HISS run on (11-20)-oriented Hf2N2Se surface in P63/mmc, no. 194, film thickness 5.4 Å finished: calculated band gap = 2.42 eV